{"compound": "amorphous Ga2O3", "system": "Ga atom (bonded to 4 O; 3.00 Å from the defect) at an O vacancy (charge +2; the missing O was bonded to 3 Ga; nearest metals Ga at 1.9 Å, Ga at 2.1 Å, Ga at 2.3 Å, Ga at 3.0 Å and Ga at 3.1 Å)", "method": "DFT-r2SCAN", "remark": "not checked against measurements; a learned potential made the glass; includes a lasting rearrangement of the glass; without the cell's charged background, about 0.2 eV higher per unit of positive charge; with the core hole its sign may differ", "Ga 1s binding energy shift without final-state effects, relative to the Ga average in the defect-free film [eV]": 0.40, "defect-induced initial-state shift in the Ga 1s binding energy of the same atom [eV]": 0.04}
{"compound": "amorphous oxide with a metal composition of In:Ga:Zn = 1:4:1", "system": "Ga atom (with a share of the trapped electrons; neighbours O at 1.89, 1.97 and 1.99 Å; nearest metal Zn at 2.37 Å; 2.51 Å from the defect) at interstitial H (charge -1; as a hydroxyl; nearest metals Ga at 2.4 Å, Ga at 2.4 Å, Ga at 2.4 Å, Ga at 2.5 Å and Ga at 2.8 Å)", "method": "DFT-r2SCAN", "remark": "not checked against measurements; a learned potential made the glass; it may ionize in a larger cell; metals trap two of the electrons, and in HSE06 such forms are almost never as stable as charge +1; without the cell's charged background, about 0.2 eV higher per unit of positive charge; with the core hole its sign may differ", "Ga 1s binding energy shift without final-state effects, relative to the Ga average in the defect-free film [eV]": -0.31, "defect-induced initial-state shift in the Ga 1s binding energy of the same atom [eV]": -0.55}
{"compound": "amorphous InGaZnO4 generated with a cooling rate of 270 K/ps", "system": "Ga atom (bonded to 4 O; 2.46 Å from the defect) at interstitial H (charge -1; as a hydroxyl; nearest metals Ga at 2.5 Å, In at 2.7 Å, Zn at 3.0 Å, In at 3.4 Å and In at 3.5 Å)", "method": "DFT-r2SCAN", "remark": "not checked against measurements; a learned potential made the glass; it may ionize in a larger cell; metals trap two of the electrons, and in HSE06 such forms are almost never as stable as charge +1; without the cell's charged background, about 0.2 eV higher per unit of positive charge; with the core hole its sign may differ", "Ga 1s binding energy shift without final-state effects, relative to the Ga average in the defect-free film [eV]": 0.28, "defect-induced initial-state shift in the Ga 1s binding energy of the same atom [eV]": 0.72}
{"compound": "amorphous indium gallium oxide with an atomic In:Ga ratio of 1:2", "system": "Ga atom (bonded to 4 O; to 5 O without the defect; 2.21 Å from the defect) at an O vacancy holding one H (charge -1; as H on metal; the missing O was bonded to 1 In and 3 Ga; nearest metals In at 2.0 Å, Ga at 2.1 Å, Ga at 2.2 Å, Ga at 2.4 Å and Ga at 3.2 Å)", "method": "DFT-r2SCAN", "remark": "not checked against measurements; a learned potential made the glass; metals trap two of the electrons, and in HSE06 such forms are almost never as stable as charge +1; without the cell's charged background, about 0.2 eV higher per unit of positive charge; with the core hole its sign may differ", "Ga 1s binding energy shift without final-state effects, relative to the Ga average in the defect-free film [eV]": 0.63, "defect-induced initial-state shift in the Ga 1s binding energy of the same atom [eV]": 0.26}
{"compound": "amorphous oxide with a metal composition of In:Ga:Zn = 4:1:1", "system": "Ga atom (neighbours O at 1.79, 1.84, 1.85 and 1.92 Å; nearest metal In at 3.00 Å), quenched sample no. 2, free of defects", "method": "DFT-r2SCAN", "remark": "not checked against measurements; a learned potential made the glass", "Ga 1s binding energy shift without final-state effects, relative to the Ga average in the defect-free film [eV]": -0.11}
{"compound": "amorphous gallium zinc oxide with an atomic Ga:Zn ratio of 2:1", "system": "Ga atom (bonded to 4 O; 3.62 Å from the defect) at an O vacancy holding two H (charge +2; as one H on metal and a hydroxyl; the missing O was bonded to 3 Ga; nearest metals Ga at 1.6 Å, Ga at 2.0 Å, Ga at 2.3 Å, Zn at 3.1 Å and Ga at 3.2 Å)", "method": "DFT-r2SCAN", "remark": "not checked against measurements; a learned potential made the glass; without the cell's charged background, about 0.2 eV higher per unit of positive charge; with the core hole its sign may differ", "Ga 1s binding energy shift without final-state effects, relative to the Ga average in the defect-free film [eV]": -0.17, "defect-induced initial-state shift in the Ga 1s binding energy of the same atom [eV]": 0.03}
{"compound": "amorphous indium gallium oxide with an atomic In:Ga ratio of 1:1", "system": "Ga atom (bonded to 4 O; 2.74 Å from the defect) at interstitial H (charge -1; as H on metal; nearest metals In at 1.8 Å, Ga at 2.7 Å, In at 2.8 Å, Ga at 2.9 Å and Ga at 3.1 Å)", "method": "DFT-r2SCAN", "remark": "not checked against measurements; a learned potential made the glass; usually not the lowest form at this charge; without the cell's charged background, about 0.2 eV higher per unit of positive charge; with the core hole its sign may differ", "Ga 1s binding energy shift without final-state effects, relative to the Ga average in the defect-free film [eV]": -0.03, "defect-induced initial-state shift in the Ga 1s binding energy of the same atom [eV]": -0.06}
{"compound": "amorphous oxide with a metal composition of In:Ga:Zn = 1:3:2", "system": "Ga atom (bonded to 5 O; 3.32 Å from the defect) at interstitial H (charge -1; as a hydroxyl; nearest metals Zn at 2.6 Å, Ga at 2.6 Å, Ga at 2.7 Å, In at 3.3 Å and In at 3.3 Å)", "method": "DFT-r2SCAN", "remark": "not checked against measurements; a learned potential made the glass; metals trap two of the electrons, and in HSE06 such forms are almost never as stable as charge +1; without the cell's charged background, about 0.2 eV higher per unit of positive charge; with the core hole its sign may differ", "Ga 1s binding energy shift without final-state effects, relative to the Ga average in the defect-free film [eV]": 0.04, "defect-induced initial-state shift in the Ga 1s binding energy of the same atom [eV]": 0.24}
{"compound": "amorphous indium gallium oxide with an atomic In:Ga ratio of 3:1", "system": "Ga atom (bonded to 4 O; 3.21 Å from the defect) at interstitial H (charge -1; as H on metal; nearest metals Ga at 1.5 Å, Ga at 3.0 Å, In at 3.0 Å, Ga at 3.1 Å and Ga at 3.2 Å)", "method": "DFT-r2SCAN", "remark": "not checked against measurements; a learned potential made the glass; usually not the lowest form at this charge; without the cell's charged background, about 0.2 eV higher per unit of positive charge; with the core hole its sign may differ", "Ga 1s binding energy shift without final-state effects, relative to the Ga average in the defect-free film [eV]": -0.27, "defect-induced initial-state shift in the Ga 1s binding energy of the same atom [eV]": -0.07}
{"compound": "amorphous Ga-Zn oxide (Ga:Zn = 1:1)", "system": "Ga atom (with a share of the trapped electrons; neighbours O at 1.88, 1.91 and 2.00 Å; nearest metal Zn at 2.38 Å; 1.34 Å from the defect) at an O vacancy holding one H (charge -1; as H on metal; the missing O was bonded to 2 Ga and 2 Zn; nearest metals Ga at 1.3 Å, Zn at 1.8 Å, Zn at 2.1 Å, Zn at 3.2 Å and Zn at 3.4 Å)", "method": "DFT-r2SCAN", "remark": "not checked against measurements; a learned potential made the glass; metals trap two of the electrons, and in HSE06 such forms are almost never as stable as charge +1; without the cell's charged background, about 0.2 eV higher per unit of positive charge; with the core hole its sign may differ", "Ga 1s binding energy shift without final-state effects, relative to the Ga average in the defect-free film [eV]": -0.50, "defect-induced initial-state shift in the Ga 1s binding energy of the same atom [eV]": -0.30}
{"compound": "amorphous oxide with a metal composition of In:Ga:Zn = 4:2:3", "system": "Ga atom (bonded to 4 O; 3.76 Å from the defect) at an O vacancy holding two H (charge 0; as two H on metals; the missing O was bonded to 2 In and 2 Ga; nearest metals Ga at 1.7 Å, Ga at 2.2 Å, In at 2.4 Å, In at 2.4 Å and Zn at 3.6 Å)", "method": "DFT-r2SCAN", "remark": "not checked against measurements; a learned potential made the glass; with the core hole its sign may differ", "Ga 1s binding energy shift without final-state effects, relative to the Ga average in the defect-free film [eV]": -0.14, "defect-induced initial-state shift in the Ga 1s binding energy of the same atom [eV]": 0.07}
{"compound": "amorphous indium gallium oxide with an atomic In:Ga ratio of 1:5", "system": "Ga atom (bonded to 4 O; 3.11 Å from the defect) at interstitial H (charge -1; as H on metal; nearest metals Ga at 1.7 Å, In at 2.0 Å, Ga at 3.1 Å, Ga at 3.2 Å and Ga at 3.2 Å)", "method": "DFT-r2SCAN", "remark": "not checked against measurements; a learned potential made the glass; usually not the lowest form at this charge; includes a lasting rearrangement of the glass; without the cell's charged background, about 0.2 eV higher per unit of positive charge; with the core hole its sign may differ", "Ga 1s binding energy shift without final-state effects, relative to the Ga average in the defect-free film [eV]": -0.12, "defect-induced initial-state shift in the Ga 1s binding energy of the same atom [eV]": 0.00}
{"compound": "amorphous oxide with a metal composition of In:Ga:Zn = 2:2:1", "system": "Ga atom (bonded to 5 O; 3.65 Å from the defect) at interstitial H (charge +1; as a hydroxyl; nearest metals Zn at 2.3 Å, Zn at 2.5 Å, In at 2.7 Å, Ga at 2.9 Å and Ga at 3.0 Å)", "method": "DFT-r2SCAN", "remark": "not checked against measurements; a learned potential made the glass; includes a lasting rearrangement of the glass; without the cell's charged background, about 0.2 eV higher per unit of positive charge; with the core hole its sign may differ", "Ga 1s binding energy shift without final-state effects, relative to the Ga average in the defect-free film [eV]": 0.23, "defect-induced initial-state shift in the Ga 1s binding energy of the same atom [eV]": 0.06}
{"compound": "amorphous oxide with a metal composition of In:Ga:Zn = 1:3:6", "system": "Ga atom (bonded to 4 O; to 5 O without the defect; 1.84 Å from the defect) at an O vacancy (charge +2; the missing O was bonded to 1 Ga and 2 Zn; nearest metals Ga at 1.8 Å, Zn at 2.6 Å, Zn at 3.0 Å, Zn at 3.3 Å and Zn at 3.5 Å)", "method": "DFT-r2SCAN", "remark": "not checked against measurements; a learned potential made the glass; includes a lasting rearrangement of the glass; without the cell's charged background, about 0.2 eV higher per unit of positive charge; with the core hole its sign may differ", "Ga 1s binding energy shift without final-state effects, relative to the Ga average in the defect-free film [eV]": 0.53, "defect-induced initial-state shift in the Ga 1s binding energy of the same atom [eV]": 0.57}
{"compound": "amorphous oxide with a metal composition of In:Ga:Zn = 2:1:2", "system": "Ga atom (bonded to 4 O; to 5 O without the defect; 3.05 Å from the defect) at an O vacancy (charge +2; the missing O was bonded to 2 In and 1 Zn; nearest metals In at 2.1 Å, In at 2.4 Å, Zn at 2.7 Å, Ga at 3.1 Å and Zn at 3.4 Å)", "method": "DFT-r2SCAN", "remark": "not checked against measurements; a learned potential made the glass; without the cell's charged background, about 0.2 eV higher per unit of positive charge; with the core hole its sign may differ", "Ga 1s binding energy shift without final-state effects, relative to the Ga average in the defect-free film [eV]": 0.30, "defect-induced initial-state shift in the Ga 1s binding energy of the same atom [eV]": 0.34}
{"compound": "amorphous oxide with a metal composition of In:Ga:Zn = 3:2:1", "system": "Ga atom (neighbours O at 1.81, 1.88, 1.88 and 1.88 Å; nearest metal Ga at 2.92 Å), quenched sample no. 2, free of defects", "method": "DFT-r2SCAN", "remark": "not checked against measurements; a learned potential made the glass", "Ga 1s binding energy shift without final-state effects, relative to the Ga average in the defect-free film [eV]": -0.03}